First-principles data

According to GGA-PBEsol, La2Ti2O7 in C2/m has a ΔEf of -3.38 eV atom⁻¹.
At the SCAN level, SnHfSi2O8 in Cmmm shows a ΔEf of -2.77 eV atom⁻¹.